LDA (CP2K, unrelaxed, minimal basis) run on a Σ9(114) grain boundary in Mo with S in hole 1, in a 2-fold cell finished: specific resistance = 0.562 fΩ m²
r2SCAN (our DFT code, on a learned potential's structure) run on Σ7 coincidence-site-lattice twist boundary on the (0001) plane of ruthenium finished: specific resistance = 0.5382 fΩ m²
LDA (CP2K, unrelaxed, minimal basis) run on a (20-21) grain boundary in Ru with S for its roomy atom finished: specific resistance = 0.4468 fΩ m²